Calculated properties

DFT-PBE predicts that Ta_W (site 3 of 3) in ordered W₀.₇₅Mo₀.₂₅O₃ (No. 75) (1 in 6) has a unit-cell parameter a of 5.376 Å, a c-axis lattice parameter of 8.035 Å, a mean dopant–neighbour distance over the 5 closest atoms of 1.939 Å and a ΔV_atom/V_atom of 2.355 %.

DFT-PBEsol gives Ti₄MoN₅ (No. 12) a unit-cell parameter a of 9.926 Å, a length of lattice vector b of 2.968 Å, a c-axis lattice parameter of 7.352 Å, a crystallographic density Dx of 6.319 g/cm3, an average nearest-neighbor distance ⟨dNN⟩ of 2.076 Å and a lattice angle β of the conventional cell of 119.8 degrees.

PBE+D3(BJ) predicts that P substituting for S in 1T-HfS2 (P-3m1) (under +1.6% of biaxial strain in the (0001) plane, 1 in 18) has a unit-cell parameter a of 3.656 Å, a c-axis lattice parameter of 5.629 Å, a mean dopant–neighbour distance over the 3 closest atoms of 2.567 Å and a ΔV_atom/V_atom of -1.653 %.

DFT-PBEsol predicts that Mg3VN3 (Cmcm) has a unit-cell parameter a of 7.744 Å, a length of lattice vector b of 9.606 Å and a c-axis lattice parameter of 4.441 Å.

DFT-PBE gives CaF2-type platinum dialuminide a unit-cell parameter a of 5.953 Å. As measured, it has a = 5.92 Å (cF12).

DFT-PBE predicts that Zn2La (Fd-3m) has a unit-cell parameter a of 8.012 Å.

DFT-PBE predicts that Sb substituting for Te in a sheet of HfTe2 (1 in 24) has a unit-cell parameter a of 3.975 Å, a geometric thickness (center to center of the outermost atoms) of 3.615 Å, a mean dopant–neighbour distance over the 3 closest atoms of 2.870 Å and a relative variation of the area per atom of -0.396 %.

DFT-PBEsol predicts that TaNbAl6 (Cmmm) has a unit-cell parameter a of 5.411 Å, a length of lattice vector b of 8.535 Å and a c-axis lattice parameter of 5.411 Å.

DFT-PBE predicts that ordered AlP₀.₅As₀.₅ (No. 115) has a unit-cell parameter a of 3.974 Å and a c-axis lattice parameter of 11.22 Å.

DFT-r2SCAN predicts that ordered Ge₀.₅Si₂.₅N₄ (No. 6) has a unit-cell parameter a of 7.659 Å, a length of lattice vector b of 2.934 Å, a c-axis lattice parameter of 7.684 Å and a lattice angle β of the conventional cell of 119.8 degrees.

DFT-r2SCAN gives Ba₂ZrTaO₆ (No. 65) a unit-cell parameter a of 5.869 Å, a length of lattice vector b of 5.870 Å and a c-axis lattice parameter of 8.309 Å.

DFT-PBEsol predicts that Pt_Ni (site 2 of 2) in CoNi₃Si₈ (No. 47) (1 in 6) has a unit-cell parameter a of 3.817 Å, a length of lattice vector b of 5.424 Å, a c-axis lattice parameter of 7.637 Å, a mean dopant–neighbour distance over the 8 closest atoms of 2.456 Å and a ΔV_atom/V_atom of 2.988 %.

DFT-r2SCAN predicts that Cd_Al (site 5 of 6) in Al₆P₂AsSb₃ (No. 25) (1 in 24) has a unit-cell parameter a of 4.141 Å, a length of lattice vector b of 4.124 Å, a c-axis lattice parameter of 17.74 Å, a mean dopant–neighbour distance over the 4 closest atoms of 2.750 Å and a ΔV_atom/V_atom of 0.529 %.

DFT-PBEsol gives GeSi₂ (No. 156) a unit-cell parameter a of 3.903 Å and a c-axis lattice parameter of 19.10 Å.

DFT-PBE gives Mg₂CdZn₂O₅ (No. 8) a unit-cell parameter a of 5.752 Å, a length of lattice vector b of 3.321 Å and a c-axis lattice parameter of 13.91 Å.

rev-vdW-DF2 predicts that MoSeTe (No. 186) has a unit-cell parameter a of 3.421 Å, a c-axis lattice parameter of 13.54 Å, a crystallographic density Dx of 7.318 g/cm3, an average nearest-neighbor distance ⟨dNN⟩ of 2.607 Å and a mean spacing of neighbouring layers of 6.773 Å.